Task: estimate the r2SCAN+U result for Ra11VO13 (Pm, monoclinic).
Answer: density 8.27 g/cm³ and energy above competing phases 38 meV/atom

Q: What does r2SCAN meta-GGA give for LaCoO3 (Imma, orthorhombic) (no spin)?
A: The density is 7.42 g/cm³.
In the lab, LaCoO3 (perovskite, R-3c) shows a density of 7.3 g/cm³ (from unit-cell volume).

Task: estimate the r2SCAN meta-GGA result for Nb3Cu2As4 (P-3m1, trigonal).
Answer: density 7.65 g/cm³, energy above competing phases 194 meV/atom, cohesive energy 4.63 eV/atom and states at Fermi level 0.63 per eV per atom

Q: What does DFT (PBE) give for Cs2AcBr5 (Cmcm)?
A: The density is 4.09 g/cm³, the energy above competing phases is 16 meV/atom and the cohesive energy is 3.48 eV/atom.

Task: estimate the DFT (PBE) result for GaCr2Se4 (Fd-3m, cubic).
Answer: density 5.27 g/cm³, energy above competing phases 24 meV/atom, cohesive energy 3.57 eV/atom and states at Fermi level 0.30 per eV per atom

Task: estimate the r2SCAN meta-GGA result for HgPtS2 (P21/c).
Answer: density 9.03 g/cm³, energy above competing phases 15 meV/atom and cohesive energy 3.39 eV/atom

Task: estimate the r2SCAN meta-GGA result for YSF (P6_3/mmc, hexagonal).
Answer: density 3.92 g/cm³ and cohesive energy 5.96 eV/atom
In experiments on it, the density is 3.93 g/cm³ (hexagonal β, 293 K, directly measured, not X-ray, direct density measurement).

Q: What does r2SCAN meta-GGA give for Ni2GaSi (Fm-3m, cubic) (no spin)?
A: The density is 7.86 g/cm³, the cohesive energy is 4.53 eV/atom and the states at Fermi level is 0.29 per eV per atom.

Task: estimate the r2SCAN meta-GGA result for SrHfP2 (R-3m, rhombohedral).
Answer: density 6.00 g/cm³, energy above competing phases -55 meV/atom and states at Fermi level 0.09 per eV per atom

Q: What does DFT (PBE) give for Ba2IrZn3As4 (C2/m, monoclinic)?
A: The density is 6.99 g/cm³, the energy above competing phases is 111 meV/atom, the cohesive energy is 3.20 eV/atom and the states at Fermi level is 0.44 per eV per atom.

Q: What does r2SCAN meta-GGA give for KCrN2H2 (R-3m, rhombohedral)?
A: The density is 3.38 g/cm³, the energy above competing phases is 330 meV/atom and the cohesive energy is 3.34 eV/atom.

Task: estimate the r2SCAN meta-GGA result for half-Heusler LiMgBi.
Answer: density 5.16 g/cm³, energy above competing phases 180 meV/atom and cohesive energy 2.22 eV/atom